optB88-vdW//rev-vdW-DF2 run on reaction tmm* → CH2C(CH)CH2* + H* on Ru(10-15), tmm: trimethylenemethane (remark: the same calculation in rev-vdW-DF2 missed its lab check) finished: ETS − EIS, with the adsorbed reactant as initial state = 0.71 eV
RPBE//rev-vdW-DF2 run on C2H2* → CHC* + H* on Mo(111) finished: ETS − EIS, with the adsorbed reactant as initial state = 0.52 eV, Ea,app (from the gas-phase reactant) = -2.07 eV